According to r2SCAN, Na2Ta3S8 in C2/m has a Ta–S nearest-neighbor distance of 2.38 Å and a Na–S nearest-neighbor distance of 2.84 Å. According to r2SCAN, Zr3Cu4Sn4 intermetallic in No. 121 has a Cu–Sn nearest-neighbor distance of 2.62 Å and a Zr–Cu nearest-neighbor distance of 2.64 Å.